Computed values

r2SCAN+SOC predicts that CaZrTeO6 [P-31c] has a spin splitting ΔE_VB of 0.00 meV, a k-linear spin-splitting coefficient of the valence band of 0.00 eV Å, a CB spin splitting of 0.00 meV and a conduction-band spin-splitting coefficient α of 0.00 eV Å. DFT (r2SCAN) predicts that the silver scandium titanium sulfide Ag2ScTi2S6 [P-31m] has a principal component of the electric field gradient at the titanium site of -0.80 ×10²¹ V/m², a (V_xx − V_yy)/V_zz at the Ti site of 0.00, a magnitude of the Ti quadrupole coupling constant of 4.77 MHz, a max. NQR freq. (Ti) of 1.02 MHz, a principal component of the electric field gradient at the sulfur site of -2.86 ×10²¹ V/m² and a (V_xx − V_yy)/V_zz at the S site of 0.31. r2SCAN+rVV10 gives the rubidium neodymium actinium sulfide Rb3Nd2AcS6 [C2/m] an effective mass of holes in the b direction of 0.97 m₀, an a-axis hole effective mass of 0.97 m₀ and an effective mass of holes along c* of 4.0 m₀. DFT (r2SCAN) predicts that the strontium palladium germanide Sr2Pd5Ge3 [Ibam] has a Fermi-level DOS projected onto Sr 4d orbitals (per eV per Sr atom) of 0.37, a Fermi-level DOS projected onto Pd 4d orbitals (per eV per Pd atom) of 0.28, a Fermi-level DOS projected onto Ge 4s orbitals (per eV per Ge atom) of 0.067 and a Fermi-level DOS projected onto Ge 4p orbitals (per eV per Ge atom) of 0.59. DFT (r2SCAN) gives Y3Mg2Ag intermetallic [P4/mmm] an ε″ (interband, 3 eV) of 10 and an ε″ (interband, 5 eV) of 5.1. hybrid DFT (HSE06) predicts that KBi3O4Cl2 [Cmcm] has a calculated E_g of 3.6 eV. DFT (r2SCAN) predicts that the strontium aluminum germanide Sr3Al2Ge2 [Immm] has an elastic stiffness C11 of 115 GPa, an elastic stiffness C12 of 15.7 GPa, an elastic stiffness C13 of 20.2 GPa, an elastic stiffness C22 of 77.3 GPa, an elastic stiffness C23 of 22.9 GPa and an elastic stiffness C33 of 91.9 GPa. DFT (r2SCAN) predicts that NaTaO3 [Cmcm] has a calculated E_g of 3.0 eV. In the lab, NaTaO3 (perovskite, Pnma) shows a band gap of 3.96 eV. DFT (r2SCAN) predicts that Gd2Ni2Sn [Cmmm] has a cell volume per atom of 21 Å^3/atom. DFT (r2SCAN) predicts that Hf4VN4 [I4/m] has a Fermi-level DOS projected onto Hf 5d orbitals (per eV per Hf atom) of 0.35, a Fermi-level DOS projected onto V 3d orbitals (per eV per V atom) of 0.83 and a Fermi-level DOS projected onto N 2p orbitals (per eV per N atom) of 0.070. DFT (r2SCAN) predicts that Rh3SnTe5 [P2/m] has a cell volume per atom of 24 Å^3/atom. r2SCAN+U shifted to the HSE06 gap gives LaNiF5 [C2/c] a long-wavelength refractive index of 1.50, a high-frequency relative permittivity of 2.25, an index of refraction at 589 nm of 1.51, a birefringence Δn at long wavelengths of 0.026, a 589 nm birefringence of 0.028 and a reciprocal dispersive power of 71. r2SCAN+rVV10 gives the cobalt platinum selenide CoPt2Se6 [C2/m] a resistivity–mean free path product along the worst axis of 70.8 ×10⁻¹⁶ Ω m². r2SCAN+rVV10 predicts that TaBrCl4 [P-1] has a m_e* at 10° from the ab-plane normal of 2.8 m₀, a m_n* at 9° to the bc-plane normal of 10 m₀ and an effective electron mass along a direction 12° from [010] of 27 m₀. DFT (r2SCAN) gives Sc3ZnAl [Cmcm] a plasma energy ħω_p of 2.81 eV, a square root of the mean-square Fermi velocity of 3.17 ×10⁵ m/s, a product of electrical resistivity ρ and carrier mean free path λ of 22.1 ×10⁻¹⁶ Ω m², a smallest intraband plasma frequency of 2.17 eV, a maximum plasma energy ħω_p of 3.09 eV and a resistivity–mean free path product along the best axis of 18.5 ×10⁻¹⁶ Ω m². r2SCAN+U predicts that VAsO2Cl [P21/m] has an energy above the convex hull of 193 meV per atom and a ρ of 4.17 g/cm3. DFT (r2SCAN) predicts that the erbium vanadium boride ErVB4 [Pbam] has a reflectivity (450 nm) of 45 %, a reflectivity (550 nm) of 47 %, a reflectivity (633 nm) of 47 % and a reflectivity (650 nm) of 48 %. r2SCAN+rVV10 gives PtH14C10O4 [P-1] an average volume of platinum atoms by Bader partitioning of 21.7 Å3, an average volume of hydrogen atoms by Bader partitioning of 6.5 Å3, an average volume of carbon atoms by Bader partitioning of 9.0 Å3 and an average volume of oxygen atoms by Bader partitioning of 14.2 Å3. DFT (r2SCAN) gives SrPdAl9 intermetallic [P63/mmc] an elastic stiffness C11 of 108 GPa, an elastic stiffness C12 of 58.0 GPa, an elastic stiffness C13 of 50.9 GPa, an elastic stiffness C33 of 178 GPa and an elastic stiffness C44 of 42.4 GPa. GW (G0W0 from r2SCAN) predicts that SrBr2·6H2O [P321] has a calculated E_g of 7.3 eV. DFT (r2SCAN) gives Eu2VO4(CO3) [P-1] a nearest-neighbour bond length d(C–O) of 1.28 Å, a nearest-neighbour bond length d(V–O) of 1.68 Å and a nearest-neighbour bond length d(Eu–O) of 2.41 Å. DFT (r2SCAN) gives Sc3CuGa2 intermetallic [P-3m1] a shear modulus of 43.7 GPa, a Young's modulus of 113 GPa, a Poisson's ratio ν of 0.29, a ρ of 5.15 g/cm3, a bulk modulus B of 89.4 GPa and a universal anisotropy index A^U of 1.9. DFT (r2SCAN) predicts that the copper zinc fluoride CuZnF4 [C2/c] has a net magnetization of 0.0 Bohr magnetons per atom. r2SCAN+SOC gives the lanthanum aluminum rhodium oxide La3Al2RhO9 [P-3m1] a spin splitting ΔE_VB of 0.00 meV, a k-linear spin-splitting coefficient of the valence band of 0.00 eV Å, a CB spin splitting of 0.00 meV and a conduction-band spin-splitting coefficient α of 0.00 eV Å.